First-principles data

Hf2GaC in P63/mmc; r²SCAN+rVV10; net magnetic moment μ: 0.0 μB/atom